crystal & space group & method & frequency of the lowest Γ-point optical mode (negative values denote imaginary frequencies) [1/cm] \\
\hline
Sn$_{2}$Si$_{7}$C & R3m & DFT-PBEsol & 46.75 \\